At the the Boltzmann equation for a metal (r²SCAN, scaled by Ziman's formula, with PBEsol's spin-orbit correction) level, Hf₄N₃ (R3̄m, rhombohedral) (spin-orbit: if heavy) shows a r2SCAN Ziman electron-phonon resistivity at 77 K, SOC-corrected where applicable of 4.32 μΩ·cm.